indium antimonide, (1 1 0) surface, film thickness 9.2 Å by GGA-PBEsol → mean distance to the nearest neighbour 2.814 Å, distance between the film's outermost nuclei 7.557 Å, shortest distance between two atoms 2.802 Å
Ir4Pt (I4/m), (110) surface, 12.9 Å film by GGA-PBEsol → mean distance to the nearest neighbour 2.641 Å, distance between the film's outermost nuclei 11.70 Å, shortest distance between two atoms 2.588 Å